Calculated properties

crystal	space group	case	theory	remark	result	lab value
rhombohedral BaAuO2	R-3m, rhombohedral	-	PBEsol	-	cell volume per atom 22.6 A^3/atom	-
MoNi2Cu	P4/mmm	(110) surface, 5.5 Å film	r2SCAN	doubtful	N(E) within ~0.2 eV of E_F 0.672 states/eV per atom	-
(100)-oriented monoclinic PtPd5 surface	C2/m, monoclinic	6.7 Å thick layer	r2SCAN	-	N(E) within ~0.2 eV of E_F 2.174 states/eV per atom	-
(110)-oriented tetragonal Mg2NiAg surface	P4/mmm, tetragonal	19.5 Å thick layer	LDA	-	N(E) within ~0.2 eV of E_F 0.443 states/eV per atom	-
Ag6Cu3Al2In	C2/m	-	MACE-MPA-0 (machine-learned potential)	-	heat of formation 0.00 eV per atom	-
(010)-oriented monoclinic Ag2HgSiS3Te surface	Cm, monoclinic	4.0 Å thick layer	HSEsol	-	calculated electronic band gap 2.36 eV	-
tetragonal Ta3Sn	P4/mmm, tetragonal	neutral missing Sn atom, supercell size: 32 atoms, chemical potential limit: Ta-rich	r²SCAN+SOC	-	defect formation enthalpy ΔH_f 3.10 eV	-
monoclinic PdN2O6	P21/c, monoclinic	2D form, layer number N = 1	r²SCAN+rVV10	-	E_vac − E_CBM 5.31 eV	-
RhIn2	P-62m	(10-10) surface, 6.4 Å film	N12	doubtful: it includes the strain energy of another functional's geometry	γ_surf 1.15 J/m²	-
(100)-oriented tetragonal Rh8Pt surface	I4/mmm, tetragonal	8.1 Å thick layer	SevenNet-0 (machine-learned potential)	-	γ_surf 1.91 J/m²	-
trigonal Ga3PAsSb	P3m1, trigonal	neutral missing As atom (site 1 of 2), 36-atom cell, μ_i = μ_i(pure element)	MACE-MPA-0 (machine-learned potential)	-	defect formation enthalpy ΔH_f 2.53 eV	-
Pt2AuGa2	P4/mbm	(100) surface, 11.1 Å film	HSE06	-	WF 4.92 eV	-
(0001)-oriented trigonal Pt7Pd2 surface	P-31m, trigonal	13.5 Å thick layer	WC	doubtful: it includes the strain energy of another functional's geometry	γ_surf 1.75 J/m²	-
tetragonal La2Pt3InGe4	P-4m2, tetragonal	neutral antisite Ge on the Pt sublattice (5-fold site), 30 atoms/cell	AM05	-	N(E) within ~0.4 eV of E_F 0.308 states/eV per atom	-
(100)-oriented orthorhombic Cd3S2Te surface	Imm2, orthorhombic	4.3 Å thick layer	EV93	-	calculated smallest valence-to-conduction band gap at the same k-point 2.313 eV	-
B-Nb2O5	C2/c	-	r²SCAN50	-	calculated largest eigenvalue gap in the neighborhood of the Fermi level 7.354 eV; calculated energy of the lowest unoccupied state relative to the highest occupied state 7.354 eV	Nb2O5 (phase not stated): band gap = 3.48 eV